Computed values

hexagonal Al2Pt3Ce [P6/mmm]; GGA-PBE; magnetization M: 0.00 μ_B/atom
orthorhombic Pb2Cl3F [Fmm2]; HSE; magnetization M: 0.00 μ_B/atom
monoclinic Si3O7H2 [C2]; r²SCAN; magnetization M: 0.00 μ_B/atom
FeMoO4(OH) [C2/c]; r2SCAN+U; magnetization M: 0.00 μ_B/atom
rhombohedral Zn4KSbAs2 [R-3m]; GGA-PBE; magnetization M: 0.00 μ_B/atom
hexagonal SrNaP [P63/mmc]; r²SCAN; magnetization M: 0.00 μ_B/atom
triclinic TiGa2Fe2N5 [P1]; r²SCAN; magnetization M: 0.00 μ_B/atom
rhombohedral Sc7BCl12 [R-3]; GGA-PBE; magnetization M: 0.08 μ_B/atom